Computed values

oxygen-vacancy–nitrogen complex near the interface of an amorphous Al2O3 film on amorphous In3GaZn2O8, 2.6 Å into the amorphous In3GaZn2O8 from interface 1; hybrid DFT (HSE06) (remark: one site in one model; shallow levels aren't counted; includes a wider rearrangement of the stack); preferred charge state for a Fermi level at the valence band top of amorphous In3GaZn2O8: 3 e; defect charge state with the Fermi level at the conduction band edge of amorphous In3GaZn2O8: -1 e